{"compound": "TaScSr2O6", "space_group": "R-3, no. 148", "method": "r2SCAN+D3(BJ)-ATM", "m_e* [m0]": 0.76}
{"compound": "SrO2 (strontium peroxide)", "space_group": "Immm, no. 71", "method": "MGGAC", "calculated VBM–CBM gap [eV]": 3.07}